DFT results

DFT (r2SCAN) run on tetragonal (P42/nmc) ZrO2 with Al on 3.12% of the cation sites, Gd on 3.12% of the cation sites and compensating vacancies on 1.56% of the O sites, stress-free, one quasi-random Zr30AlGdO63 cell (remark: not checked against measurements) finished: shortest axis of the pseudocubic unit cell = 5.098 angstrom, intermediate pseudocubic lattice parameter = 5.098 angstrom, length of the longest pseudocubic cell edge = 5.221 angstrom
r2SCAN+rVV10 run on Pca2₁ ZrO2 with 3.12% Sr on cation sites, compensated by vacancies on 1.56% of O sites, on a (111) polar-phase template at +1% epitaxial strain, in its own energetically favored orientation, one Zr31SrO63 quasirandom configuration (remark: not checked against measurements) finished: shortest axis of the pseudocubic unit cell = 5.086 angstrom, intermediate pseudocubic lattice parameter = 5.122 angstrom, length of the longest pseudocubic cell edge = 5.304 angstrom
DFT (LDA) run on chromium-doped ZrO2, antipolar orthorhombic phase (Pbca), 6.25% of cation sites doped, 1.56% of oxygen sites vacant as compensation, cell and ions relaxed to zero stress, single Zr30Cr2O63 SQS cell (remark: not checked against measurements) finished: shortest axis of the pseudocubic unit cell = 4.984 angstrom, intermediate pseudocubic lattice parameter = 5.017 angstrom, length of the longest pseudocubic cell edge = 5.178 angstrom
DFT (LDA) run on monoclinic (P21/c) HfO2 with Gd on 3.12% of the cation sites and Nb on 3.12% of the cation sites, stress-free, one quasi-random Hf30GdNbO64 cell (remark: not checked against measurements) finished: shortest axis of the pseudocubic unit cell = 5.056 angstrom, intermediate pseudocubic lattice parameter = 5.150 angstrom, length of the longest pseudocubic cell edge = 5.217 angstrom
r2SCAN+rVV10 run on Hf0.5Zr0.5O2:In,Nb (12.5 and 12.5 cat%, respectively) in the monoclinic P21/c phase, cell and ions relaxed to zero stress, single Hf12Zr12In4Nb4O64 SQS cell (remark: not checked against measurements) finished: shortest axis of the pseudocubic unit cell = 5.098 angstrom, intermediate pseudocubic lattice parameter = 5.198 angstrom, length of the longest pseudocubic cell edge = 5.267 angstrom
r2SCAN+rVV10 run on iron-doped HfO2, antipolar orthorhombic phase (Pbca), 18.8% of cation sites doped, 4.69% of oxygen sites vacant as compensation, cell and ions relaxed to zero stress, single Hf26Fe6O61 SQS cell (remark: not checked against measurements) finished: shortest axis of the pseudocubic unit cell = 4.977 angstrom, intermediate pseudocubic lattice parameter = 5.035 angstrom, length of the longest pseudocubic cell edge = 5.181 angstrom
r2SCAN+rVV10 run on vacancy-compensated Mg-doped HfO2 (monoclinic, P21/c) with 3.12% Mg on cation sites and 1.56% vacancies on O sites, on a (001) polar-phase template at -1% epitaxial strain, in its own energetically favored orientation, one Hf31MgO63 quasirandom configuration (remark: not checked against measurements) finished: shortest axis of the pseudocubic unit cell = 4.965 angstrom, intermediate pseudocubic lattice parameter = 5.171 angstrom, length of the longest pseudocubic cell edge = 5.290 angstrom
DFT-PBEsol run on O-deficient monoclinic HfO2 (P21/c) with 1.56% of O sites vacant and uncompensated, Hf32O63 cell, energetically most favorable orientation of this phase when held to the polar phase's (001) plane at -2% equibiaxial strain (remark: not checked against measurements) finished: shortest axis of the pseudocubic unit cell = 4.916 angstrom, intermediate pseudocubic lattice parameter = 5.122 angstrom, length of the longest pseudocubic cell edge = 5.335 angstrom
DFT (r2SCAN) run on vacancy-compensated Ga-doped ZrO2 (monoclinic, P21/c) with 6.25% Ga on cation sites and 1.56% vacancies on O sites, cell and ions relaxed to zero stress, single Zr30Ga2O63 SQS cell (remark: not checked against measurements) finished: shortest axis of the pseudocubic unit cell = 5.156 angstrom, intermediate pseudocubic lattice parameter = 5.186 angstrom, length of the longest pseudocubic cell edge = 5.343 angstrom
DFT (LDA) run on Ce-substituted ZrO2 with the tetragonal P42/nmc structure and an Ce cation fraction of 9.38%, cell and ions relaxed to zero stress, single Zr29Ce3O64 SQS cell finished: shortest axis of the pseudocubic unit cell = 5.062 angstrom, intermediate pseudocubic lattice parameter = 5.071 angstrom, length of the longest pseudocubic cell edge = 5.123 angstrom
hybrid DFT (HSE06) run on tetragonal polymorph of Hf0.5Zr0.5O2 (P42/nmc) with 6.25% of its cation sites taken by Ge and 6.25% by Ti, cell and ions relaxed to zero stress, single Hf14Zr14Ge2Ti2O64 SQS cell (remark: not checked against measurements; the tetragonal cell is distorted, and is tetragonal only on average) finished: shortest axis of the pseudocubic unit cell = 5.056 angstrom, intermediate pseudocubic lattice parameter = 5.082 angstrom, length of the longest pseudocubic cell edge = 5.264 angstrom
r2SCAN+rVV10 run on Pca2₁ ZrO2 with 3.12% Ca on cation sites, compensated by vacancies on 1.56% of O sites, on a (001) polar-phase template at 0% epitaxial strain, in its own energetically favored orientation, one Zr31CaO63 quasirandom configuration (remark: not checked against measurements) finished: shortest axis of the pseudocubic unit cell = 5.065 angstrom, intermediate pseudocubic lattice parameter = 5.103 angstrom, length of the longest pseudocubic cell edge = 5.273 angstrom